crystal; symmetry; case; method; remark; result
HfZrO4; Pc; W on Hf's site, polar orthorhombic phase, Hf and Zr in alternate (001) planes, charge -1, spin 3/2, about C1 symmetry, nucleus: O with 2 Zr at 2.11 to 2.24 Å, 1 W at 2.21 Å and 1 Hf at 2.24 Å, 2.21 Å from the atom with the most spin; DFT-HSE06; -; "isotropic ¹⁷O hyperfine coupling a -3.88 MHz; axial ¹⁷O hyperfine coupling b (A∥ = a + 2b) 1.43 MHz; quadrupole coupling eQVzz/h of ¹⁷O -1.78 MHz; field-gradient asymmetry η 0.42; net spin on the atom (in its Voronoi cell) 0.072 electrons; net s spin on the atom (in its PAW sphere) 0.001 electrons"
SiO2 on the polar faces of GaN; -; "Si atom (bonded to 3 O at 1.63 to 1.64 Å and 1 Si at 2.37 Å; 1.4 Å from the defect's centre; 2.6 Å into the amorphous SiO2 from the interface at the Ga face (0001) of GaN) at an O vacancy (charge 0; 2.5 Å into the amorphous SiO2 from the interface at the Ga face (0001) of GaN) in a stack"; PBEsol ΔSCF on HSE06 geometries; "atoms' shifts narrowly missed their lab check; one small model of the interface; the frozen core made Si's shifts 12% too large in test molecules"; "core-level Si 2p binding-energy shift (relative to the mean line inside the amorphous SiO2 without the defect) -1.12 eV; initial-state part of the Si 2p shift (relative to the mean line inside the amorphous SiO2 without the defect) -0.49 eV; final-state (screening) part of the Si 2p shift (relative to the mean line inside the amorphous SiO2 without the defect) -0.63 eV"
freestanding (111)-oriented HfO₂ thin film 10 cation layers thick, cut from the ferroelectric orthorhombic Pca2_1 phase; -; c as polar axis, positive polar surface functionalized with OH⁻ and negative one with H⁺, areal density 1 per 45 Å² each; r2SCAN+rVV10; not checked against measurements; "mean bond length of OH bound to 2 cations (at the polarization's positive face) 2.25 Å; mean Bader charge of OH bound to 2 cations (at the polarization's positive face) -0.68 e"
bare α-quartz SiO2(0001), closed by siloxane bridges; -; "etch step (*O)3SiF + HF(g) + HF(g) → (*O)2SiF2 + *OH + HF(g) (HF breaking the Si-O back bond, with a second HF as the proton's relay; once the site has reacted with 1 HF), 1.44 nm² cell"; HSE06-D3(BJ)//r2SCAN+rVV10 with a CCSD(T) cluster correction; r2SCAN+rVV10 missed its lab check on barriers; "activation barrier (from the adsorbed state) 1.04 eV; transition-state energy (relative to the separated reactants) 0.44 eV; reverse barrier (from the adsorbed products) 0.44 eV"
Co; P63/mmc; in shear on (10-10) along [0001], other stresses relaxed; DFT-PBEsol; -; "volume change (at 10.9% shear strain) 0.7 %; volume change (at 11.4% shear strain) 0.7 %; volume change (at 12.2% shear strain) 0.8 %; volume change (at 14% shear strain) 1.0 %"
2H-aluminum nitride; -; complex of substitutional oxygen on the nitrogen site and substitutional lithium on the aluminum site, charge 0, spin 1/2, about Cs symmetry, nucleus: Al with 4 N at 1.87 to 1.91 Å, 1.89 Å from the atom with the most spin, mean of 2 alike; DFT-HSE06; the isotropic part lacks core polarization; "isotropic ²⁷Al hyperfine coupling a -26.6 MHz; axial ²⁷Al hyperfine coupling b (A∥ = a + 2b) 0.98 MHz"
hexagonal germania; -; complex of a hydrogen interstitial defect and substitutional fluorine on the oxygen site, charge 0, C1 symmetry, local vibrational mode: the 2nd highest of 3, mainly a stretch of Ge-F, in a phonon gap; RPBE at r2SCAN's lattice; its lab check passed, but had no case like this; harmonic wavenumber 634 cm-1
solid V(C13H19)2 (C13H19 has SMILES C=C(C)[CH-]C1=CCC2CC1C2(C)C); -; molecular crystal, space group P212121, 8 formula units per primitive cell; rev-vdW-DF2; "this method missed its lab check on differences between like compounds; this functional's sublimation energies depend on the pseudopotentials"; "static sublimation energy (no vibrations) 136.6 kJ/mol; sublimation enthalpy at 298 K (estimated as the static energy minus 2RT) 131.6 kJ/mol; energy to separate the crystal into unrelaxed molecules 140.6 kJ/mol; energy change of a free molecule on relaxing from its shape in the crystal -4.0 kJ/mol"
divanadium nitride; P-31m, no. 162; vacancy-mediated bismuth diffusion, on the V sublattice, in a pair with one V vacancy; DFT-r2SCAN; -; "Bader charge of Bi (at the transition state) -0.83 e; magnetic moment of Bi (at the transition state) 0.02 μB; relaxation volume (at the transition state) 11.6 Å³; shortest Bi-N distance (at the transition state) 2.49 Å; shortest Bi-V distance (at the transition state) 2.66 Å"
a-InGaZnO (In:Ga:Zn = 3:2:1); -; "Ga atom (bonded to 4 O; to 5 O without the defect; 2.15 Å from the defect) at an O vacancy (charge 0; the missing O was bonded to 1 In and 2 Ga; nearest metals Ga at 1.5 Å, In at 1.9 Å, Ga at 2.2 Å, Ga at 3.4 Å and Ga at 3.5 Å)"; DFT-r2SCAN; "such values missed their lab check; a learned potential made the glass"; "quadrupole coupling C_Q of ⁷¹Ga -10.8 MHz; field-gradient asymmetry η 0.26"
hydroxylated m-ZrO₂ (001) surface, bridging OH density 7.5 nm⁻², following replacement of 7.5 OH nm⁻² by F; -; removal of one surface atom as ZrF4(g), simulation cell with a 1.07 nm² cross-section parallel to the surface; rev-vdW-DF2//r2SCAN+rVV10; "not checked against measurements; an upper bound"; removal energy (at the easiest site found, with any ligands taken from the surface) 5.38 eV
polar orthorhombic (Pca21) HfO2 with Y on 12.5% of the cation sites and compensating vacancies on 3.12% of the O sites, with the dopants clustered on neighbouring sites; -; stress-free, Hf28Y4O62 cell, uniform polarization reversal with the polar and spacer layers swapping roles; DFT-r2SCAN; "the same calculation in r2SCAN+rVV10 missed its lab check; real films switch at far lower fields"; "intrinsic coercive field from the path's steepest slope (forward) 10.9 MV/cm; intrinsic coercive field from the path's steepest slope (backward) 3.7 MV/cm"
4H-silicon carbide; P6₃mc, no. 186; complex of substitutional fluorine on the carbon site and substitutional aluminum on the silicon site, 4H polytype, charge +1, spin 1/2, on the hexagonal site of Si and the quasi-cubic site of C, about Cs symmetry, nucleus: Si with 4 C at 1.87 to 1.89 Å, 3.08 Å from the atom with the most spin; r2SCAN on HSE06 geometries; this charge is never the stable one; net spin on the atom (in its Voronoi cell) 0.009 electrons
non-crystalline Al₂O₃ carrying 7.2 OH per nm² of surface; -; "surface Al atom (bonded to 4 O, and to N of the adsorbate; 1.8 Å below the adsorbate-free surface's top heavy atom) beside intact adsorbed Zr(NMe2)4, θ = 0.45 nm⁻²"; r2SCAN+rVV10; "one small patch, and a learned potential made the glass; the surface is metastable, as it has a lower form; at best metastable, as a reacted form is lower"; "shortest bond length Al-O 1.83 Å; longest bond length Al-O 1.97 Å; bond length Al-N (to the adsorbate) 1.95 Å"
BN; F-43m; Ta migration by the interstitial mechanism, path: the lowest for long-range travel, charge +2; DFT-PBEsol; not checked against measurements; "lowest principal value of the saddle's elastic dipole less the ground state's orientation average (positive if it expands the crystal) -28.1 eV; middle principal value of the saddle's elastic dipole less the ground state's orientation average (positive if it expands the crystal) 15.0 eV; highest principal value of the saddle's elastic dipole less the ground state's orientation average (positive if it expands the crystal) 19.1 eV"
cassiterite (tin dioxide); -; substitutional bismuth on the tin site, charge 0, spin 1/2, about D2h symmetry, nucleus: Sn with 6 O at 2.06 to 2.07 Å, 5.73 Å from the atom with the most spin, mean of 8 alike; DFT-HSE06; -; "net spin on the atom (in its Voronoi cell) 0.001 electrons; net s spin on the atom (in its PAW sphere) 0.001 electrons"